First-principles data

| compound | case | theory | remark | result |
|---|---|---|---|---|
| amorphous SiO2 with 4.1 OH per nm² | Zr atom (in Cl2Zr; bonded to 2 Cl, and to 2 O of the surface) of the adsorbed product of the step O-H* + O-ZrCl3* → (O)2ZrCl2* + HCl (earlier: ZrCl4 binds at O-H and loses Cl as HCl), coverage 0.69 per nm² | r²SCAN+rVV10 | one small patch, and a learned potential made the glass; the surface is metastable, as it has a lower form; the product may have lower forms | minimum Zr–Cl bond length 2.35 angstrom; d_max(Zr–Cl) 2.37 angstrom; length of the shortest bond from zirconium to surface oxygen 1.91 angstrom; maximum bond length r_max(Zr–O_surf) 1.94 angstrom; height along the surface normal, measured from the adsorbate-free slab's topmost heavy atom 0.4 angstrom |
| (0001) surface of β-Si3N4 with NH2 and NH coverages of 6.0 and 6.0 nm⁻² | Zr atom (in Cl3Zr; bonded to 3 Cl, and to 4 N of the surface) of the adsorbed product of the step N-H* + ZrCl4 → N-ZrCl3* + HCl, adsorption density 0.67 nm⁻² | r²SCAN+rVV10 | the product may have lower forms | minimum Zr–Cl bond length 2.46 angstrom; d_max(Zr–Cl) 2.54 angstrom; length of the shortest bond from zirconium to surface nitrogen 2.11 angstrom; maximum bond length r_max(Zr–N_surf) 2.53 angstrom; height along the surface normal, measured from the adsorbate-free slab's topmost heavy atom 0.7 angstrom |